Simulation summary

## YSc₅Mg₄ (space group #123)
DFT (r2SCAN) results
electrons outside the atoms per formula unit: 0.20

## CaLa₂Sn₂ (space group #127)
DFT (r2SCAN) results
electrons outside the atoms per formula unit: 0.29